First-principles data

Crystal	Case	Theory	Remark	Result
N replacing O, plus added H, near the interface of an amorphous HfO2 layer on amorphous In3GaZn2O8	0.5 angstroms inside the In3GaZn2O8 (amorphous) from interface 1	r2SCAN	one site in one model; not checked against measurements	energy required to remove the H atom to a free neutral atom at fixed defect charge 0 4.58 eV
Mg replacing Ga, plus added H, near the interface of an amorphous SiO2 layer on amorphous InGaZnO4	2.7 angstroms inside the InGaZnO4 (amorphous) from interface 1	HISS	one site in one model; not checked against measurements	energy required to remove the H atom to a free neutral atom at fixed defect charge +1 4.24 eV; energy required to remove the H atom to a free neutral atom at fixed defect charge 0 5.17 eV; binding energy of H relative to a free H atom (positive if bound), Fermi level at the VBM of amorphous InGaZnO4 5.81 eV; binding energy E_b referenced to an isolated H atom, positive for a bound state, for the Fermi level at the middle of the amorphous InGaZnO4 band gap 4.79 eV; energy gain on capture of a free H atom (positive if bound), Fermi level at the a-InGaZnO4 conduction band minimum 3.01 eV
Al on Ga's site with added H near the interface of amorphous SiO2 on β-Ga2O3(-201)	2.5 Å into β-Ga2O3 from interface 1	r2SCAN	one site in one model; not checked against measurements	energy required to remove the H atom to a free neutral atom at fixed defect charge +1 4.69 eV; binding energy (positive if bound) relative to a free H atom (Fermi level at mid-gap of β-Ga2O3) 3.21 eV; binding energy (positive if bound) relative to a free H atom (Fermi level at the CBM of β-Ga2O3) 1.70 eV
Si on Ga's site with added H near the interface of Al2O3 on GaN(0001)	Al2O3/GaN interface 1, gallium-polar (0001) orientation of the GaN, 3.5 Å into the GaN	HISS	one site in one model; not checked against measurements	H binding energy relative to the gas-phase atom (positive when bound, electron chemical potential at the GaN CBM) 1.58 eV
Si on Ga's site with added H near the interface of SiO2 on the polar faces of GaN	SiO2/GaN interface 1, gallium-polar (0001) orientation of the GaN, 3.3 Å into the GaN	r2SCAN	one site in one model; its depth differs with its charge; not checked against measurements	energy required to remove the H atom to a free neutral atom at fixed defect charge +1 1.13 eV
regular As-As bond with an added H atom near the Al2O3/As-terminated In0.5Ga0.5As(001) interface	in the In0.5Ga0.5As layer, 1.2 Å from its lower arsenic-terminated (001) boundary with Al2O3 (interface 2)	HSE06	one site in one model; a lower state of another sort isn't counted; includes a wider rearrangement of the stack; not checked against measurements	energy required to remove the H atom to a free neutral atom at fixed defect charge 0 2.02 eV
a Ga dangling bond (backed by three N) with added H near the interface of Si3N4 on the polar faces of Al0.25Ga0.75N	0.6 Å into the Al0.25Ga0.75N from interface 1, the metal face, (0001), of Al0.25Ga0.75N against Si3N4	r2SCAN	one site in one model; a lower structure may be missing; a form with H as a separate proton is probably lower; not checked against measurements	energy required to remove the H atom to a free neutral atom at fixed defect charge 0 3.54 eV; E_bind(H) (relative to the isolated atom, ε_F at the VBM of Al0.25Ga0.75N, positive if exothermic) 1.35 eV
near-interface V_O–H defect in the a-Al2O3/β-Ga2O3(-201) stack	0.7 angstroms inside the Al2O3 (amorphous) from interface 2	HISS	one site in one model; not checked against measurements	energy required to remove the H atom to a free neutral atom at fixed defect charge +1 3.54 eV; binding energy (positive if bound) relative to a free H atom (Fermi level at the CBM of β-Ga2O3) 2.65 eV
N on C's site with added H near the interface of nitrided SiO2 on the polar faces of 4H-SiC	3.8 Å deep on the 4H-SiC side of interface 1, nitrided SiO2/Si-face 4H-SiC(0001)	r2SCAN	one site in one model; its depth differs with its charge; not checked against measurements	energy required to remove the H atom to a free neutral atom at fixed defect charge +1 -0.15 eV; binding energy relative to an isolated H atom (positive if bound) with the Fermi level at the 4H-SiC valence band maximum 1.03 eV
near-interface V_O–H defect in the o-Hf0.5Zr0.5O2(100)/a-Al2O3 stack	0.7 angstroms inside the Al2O3 (amorphous) from interface 1	r2SCAN	one site in one model; a lower structure may be missing; not checked against measurements	binding energy (positive if bound) relative to a free H atom (Fermi level at mid-gap of orthorhombic Hf0.5Zr0.5O2) 2.43 eV
In replacing one Si atom near the interface of the HfO2/Si(001) stack after H addition	3.0 Å beneath the top (001) surface of Si in contact with HfO2, interface 1	r2SCAN	one site in one model; its depth differs with its charge; not checked against measurements	energy required to remove the H atom to a free neutral atom at fixed defect charge +1 2.08 eV; energy required to remove the H atom to a free neutral atom at fixed defect charge 0 3.09 eV; binding energy relative to an isolated H atom with the Fermi level at the Si valence band maximum (positive = bound) 3.09 eV; H binding energy with respect to the isolated atom, Fermi energy at the centre of the Si band gap (positive if binding is favourable) 2.93 eV; energy gained on binding a free hydrogen atom when the Fermi level lies at the conduction band minimum of silicon 2.55 eV
an N vacancy with added H near the interface of Si3N4 on Si(001)	2.1 Å into the amorphous Si3N4 from interface 1	r2SCAN	one site in one model; a lower state of another sort isn't counted; not checked against measurements	energy required to remove the H atom to a free neutral atom at fixed defect charge +1 2.23 eV
an O vacancy with added H near the interface of amorphous La2O3 on amorphous SiO2	0.5 Å into the amorphous La2O3 from interface 1	HSE06	one site in one model; includes a wider rearrangement of the stack; not checked against measurements	energy required to remove the H atom to a free neutral atom at fixed defect charge 0 1.69 eV; energy gain on capture of a free H atom (positive if bound), Fermi level at the a-La2O3 conduction band minimum 3.36 eV
an O vacancy with added H near the interface of monoclinic HfO2(001) on amorphous SiO2	2.5 Å into the monoclinic HfO2 from interface 1	HISS	one site in one model; a nearby site is lower; a lower state of another sort isn't counted; not checked against measurements	energy required to remove the H atom to a free neutral atom at fixed defect charge +1 3.71 eV
N on Si's site with added H near the interface of nitrided SiO2 on Si(001)	depth in Si = 2.6 Å, relative to interface 1	r2SCAN	one site in one model; includes a wider rearrangement of the stack; its rebonding leaves an atom further out short of a bond; the passivant doesn't stay bonded at the defect; not checked against measurements	energy required to remove the H atom to a free neutral atom at fixed defect charge +1 3.95 eV
N replacing O, plus added H, near the interface of an amorphous Al2O3 layer on amorphous In3GaZn2O8	2.4 angstroms inside the In3GaZn2O8 (amorphous) from interface 1	r2SCAN	one site in one model; not checked against measurements	energy required to remove the H atom to a free neutral atom at fixed defect charge 0 4.68 eV; energy gain on capture of a free H atom (positive if bound), Fermi level at the a-In3GaZn2O8 conduction band minimum 4.68 eV
N replacing O, plus added H, near the interface of an amorphous Al2O3 layer on amorphous InGaZnO4	2.5 angstroms inside the InGaZnO4 (amorphous) from interface 1	r2SCAN	one site in one model; includes a wider rearrangement of the stack; the passivant doesn't stay bonded at the defect; an unsure charge correction; not checked against measurements	energy required to remove the H atom to a free neutral atom at fixed defect charge +4 2.78 eV; binding energy of H relative to a free H atom (positive if bound), Fermi level at the VBM of amorphous InGaZnO4 4.51 eV
C replacing O, plus added H, near the interface of an amorphous Al2O3 layer on amorphous InGaZn4O7	1.9 angstroms inside the InGaZn4O7 (amorphous) from interface 1	r2SCAN	one site in one model; includes a wider rearrangement of the stack; the passivant doesn't stay bonded at the defect; not checked against measurements	energy required to remove the H atom to a free neutral atom at fixed defect charge +4 1.51 eV; energy required to remove the H atom to a free neutral atom at fixed defect charge 0 3.65 eV
C replacing O, plus added H, near the interface of an amorphous HfO2 layer on amorphous InGaZn4O7	3.7 angstroms inside the InGaZn4O7 (amorphous) from interface 1	r2SCAN	one site in one model; includes a wider rearrangement of the stack; an unsure charge correction; the passivant doesn't stay bonded at the defect; not checked against measurements	binding energy of H relative to a free H atom (positive if bound), Fermi level at the VBM of amorphous InGaZn4O7 4.20 eV; binding energy E_b referenced to an isolated H atom, positive for a bound state, for the Fermi level at the middle of the amorphous InGaZn4O7 band gap 3.54 eV; energy gain on capture of a free H atom (positive if bound), Fermi level at the a-InGaZn4O7 conduction band minimum 2.88 eV
O dangling bond (backed by one Al) with added H near the interface of amorphous Al2O3 on monolayer WSe2	1.0 angstroms inside the Al2O3 (amorphous) from interface 2	r²SCAN+rVV10	one site in one model; a nearby site is lower; a lower state of another sort isn't counted; includes a wider rearrangement of the stack; the defect moves or rebonds away from this site; a lower structure may be missing; not checked against measurements	binding energy relative to a free H atom, positive if bound, Fermi level at the valence-band top of 1L WSe2 4.55 eV; energy to remove the bound H as a free atom, with E_F at mid-gap in monolayer WSe2 3.84 eV; binding energy of H relative to the free atom (positive = bound), Fermi energy at the conduction band edge of monolayer WSe2 3.14 eV
near-interface V_O–H defect in the o-Hf0.5Zr0.5O2(100)/a-SiO2 stack	d = 1.8 Å from interface 2, in the o-Hf0.5Zr0.5O2 region	r2SCAN	one site in one model; the passivant doesn't stay bonded at the defect; its depth differs with its charge; not checked against measurements	energy required to remove the H atom to a free neutral atom at fixed defect charge +2 2.37 eV; binding energy (positive if bound) relative to a free H atom (Fermi level at the VBM of orthorhombic Hf0.5Zr0.5O2) 5.18 eV; binding energy (positive if bound) relative to a free H atom (Fermi level at mid-gap of orthorhombic Hf0.5Zr0.5O2) 2.95 eV
Ga dangling bond with N_3 back-bonding and an added H, near the Si3N4/GaN interface on the polar faces	Si3N4/GaN interface 1, gallium-polar (0001) orientation of the GaN, 0.6 Å into the GaN	r2SCAN	one site in one model; a lower structure may be missing; not checked against measurements	hydrogen binding energy referenced to the isolated atom (Fermi energy at the center of the GaN bandgap, positive if favorable) 2.67 eV; H binding energy relative to the gas-phase atom (positive when bound, electron chemical potential at the GaN CBM) 3.36 eV
B on Si's site with added H near the interface of pseudomorphic Si0.75Ge0.25 on Si(001)	depth in Si = 7.5 Å, relative to interface 1	HSE06	one site in one model; the passivant doesn't stay bonded at the defect; not checked against measurements	energy required to remove the H atom to a free neutral atom at fixed defect charge -1 0.33 eV